Q: What does rev-vdW-DF2 give for the Mo(NH)F3(ad) → Mo(HF)NF2(ad) step on the Mo/N termination of β-Mo2N(001)?
A: The N–H distance in the transition state, breaking bond is 1.34 angstrom, the F–H distance in the transition state, forming bond is 1.14 angstrom, the magnitude of the imaginary frequency at the transition state in the rigid-slab approximation is 772 cm-1, the net Bader charge of the adsorbate at the transition state is -1.12 e and the zero-point energy correction to the forward activation energy is -0.12 eV.

Task: estimate the rev-vdW-DF2 result for the reaction Ti(CH3CH(CH3)O)(NH2)* → Ti(CH3CH(CH3)O)(NH)* + H* on N/Ti-terminated TiN(100) (remark: the barrier may be too low, as DFT didn't follow the whole path).
Answer: N–H distance in the transition state, breaking bond 1.45 angstrom, magnitude of the imaginary frequency at the transition state in the rigid-slab approximation 1215 cm-1, net Bader charge of the adsorbate at the transition state -0.24 e and zero-point energy correction to the forward activation energy -0.15 eV

Task: estimate the rev-vdW-DF2 result for the surface reaction NH2N_ads → NHN_ads + H_ads on single-crystal Mo(321).
Answer: N–H distance in the transition state, breaking bond 1.38 angstrom, magnitude of the imaginary frequency at the transition state in the rigid-slab approximation 1326 cm-1, net Bader charge of the adsorbate at the transition state -1.24 e and zero-point energy correction to the forward activation energy -0.22 eV